First-principles data

r2SCAN+rVV10 predicts that LiF·2H2O in P41212 has a density of 1.50 g/cm³, an energy above competing phases of 39 meV/atom and a cohesive energy of 3.76 eV/atom.
r2SCAN+D3 predicts that BaLaO2Br in Cmcm has a density of 5.35 g/cm³ and an energy above competing phases of 48 meV/atom.
DFT-r2SCAN gives KIn3Sn in P4/nmm a density of 5.39 g/cm³, an energy above competing phases of -21 meV/atom, a cohesive energy of 2.51 eV/atom and a states at Fermi level of 0.23 per eV per atom.
DFT-r2SCAN predicts that L21 Au2HfIn has a density of 14.93 g/cm³, an energy above competing phases of 66 meV/atom, a cohesive energy of 4.34 eV/atom and a states at Fermi level of 0.27 per eV per atom.